Computed values

crystal, space group, theory, result
rhombohedral Al3 Cr1 O6, R-3, r2SCAN+U, magnetic moment per atom 0.00 Bohr magnetons per atom
tetragonal Ba1 Co2 O5 Y1, P4mm, r2SCAN+U, crystallographic density Dx 6.16 g cm⁻³; energy relative to competing phases 22 meV per atom; total density of states (TDOS) at EF 0.10 per eV per atom
cubic Cu3TaTe4 (copper tantalum telluride), P-43m, r2SCAN+D3, average volume per atom 25.6 Å³ per atom
orthorhombic Al3 C3 Er1, Pnma, r2SCAN meta-GGA, crystallographic density Dx 5.48 g cm⁻³; energy relative to competing phases -117 meV per atom